Computed values

1. TaN (tantalum mononitride) (P-62m), copper diffusion by exchange with a vacancy, on the Ta sublattice, in a pair with one Ta vacancy: DFT (r2SCAN) QTAIM charge of Cu in the ground-state configuration 0.54 e, magnetic moment of Cu in the lowest-energy state 0 μB, defect relaxation volume in the ground state -5.0 Å³, shortest Cu-N distance in the lowest-energy state 2.04 angstrom
2. CoSi2 (cobalt disilicide) (Fm-3m), cleavage fracture on a (111) plane decorated with Cu_Co substitutional defects, fluorite-type lattice, 2.05 Cu atoms per nm² or 1 per 4 surface-cell primitives, neutral cell, interplanar cut at 1.53 Å spacing, both new surfaces terminated by Si, initial state with Cu inside the crystal: DFT (r2SCAN) Bader charge on Cu -0.92 e, nearest Cu–Si separation 2.371 angstrom, out-of-plane expansion at the sheet 0.02 angstrom
3. alpha-aluminium oxide, nearest-neighbor Cu(i)–La(Al) pair, charge +1, atom: Cu with 6 O at 2.02 to 2.12 Å and 2 Al at 2.17 to 2.26 Å, part of the defect: DFT (r2SCAN) Cu Bader charge q (ground state) 0.55 e
4. Si(100)-(2×1) with two H atoms per dimer, one at each end, Cu atom (in C5H7CuO2; bonded to 2 O, and to 2 Si of the surface) of the adsorbed product of the step Si-H* + Cu(acac)2 → Si-Cu(acac)* + Hacac, θ = 0.85 nm⁻²: r²SCAN on r²SCAN+rVV10 geometries (remark: the product may have lower forms) ground-state q_Bader(Cu) 0.43 e, net Bader charge of the core-ionized copper atom, core-hole charge included 0.95 e, spin magnetic moment localised on the copper site in the ground state (GS) 0.17 μB, μ_spin(Cu) with the core hole 0.05 μB, number of electrons gained by the adsorbate on core-hole formation from Bader analysis, which overestimates the charge transfer 0.39
5. pristine Cu(111), surface Cu atom (bonded to 9 Cu, and to N of the adsorbate; level with the adsorbate-free surface's top heavy atom) beside intact adsorbed Co(CO)3(NO), θ = 1.14 nm⁻²: r²SCAN on r²SCAN+rVV10 geometries ground-state q_Bader(Cu) 0.17 e, net Bader charge of the core-ionized copper atom, core-hole charge included 0.64 e